Calculated properties

| compound | case | theory | remark | quadrupole coupling C_Q of ⁶⁷Zn [MHz] | field-gradient asymmetry η |
|---|---|---|---|---|---|
| low-density non-crystalline InGaZnO4 (mass density 4.75 g/cm³) | Zn atom (bonded to 3 O at 1.86 to 1.97 Å), defect-free, melt-quenched sample 1 | r²SCAN | such values missed their lab check; a learned potential made the glass | 49.9 | 0.45 |